First-principles data

## elementary step CH3CH2OH* → CH3CHOH* + H* on Cl-covered Ir(111) with 7.8 preadsorbed Cl atoms per nm², lateral cell area: 1.03 nm²
rev-vdW-DF2 results
remark: the search may have missed a lower arrangement of the layer; the barrier may be too low, as DFT didn't follow the whole path
C-H distance in the transition state (breaking bond): 1.69 Å
magnitude of the transition state's imaginary frequency (rigid slab): 178 cm-1
net Bader charge on the adsorbate in the transition state: 0.44 e
zero-point correction to the forward barrier: -0.17 eV